{"compound": "hydrogen interstitial defect in a-In-Nb-O, In/Nb = 5/1", "system": "mean of the values at the individual sites", "method": "r2SCAN", "remark": "a learned potential made the glass; probably too shallow; leaves out levels buried in the valence band, so may be too shallow", "Kohn-Sham eigenvalue of the occupied H state minus E_CBM (q = -1) [eV]": -1.56}
{"compound": "hydrogen interstitial defect in a-In-Ga-O, In/Ga = 3/1", "system": "average over 3 sites with 1 Ga around the site", "method": "HSE06", "remark": "a learned potential made the glass; probably too shallow; leaves out levels buried in the valence band; some of its traps are shallow in r2SCAN, and may ionise in a larger cell", "Kohn-Sham eigenvalue of the occupied H state minus E_CBM (q = -1) [eV]": -1.62}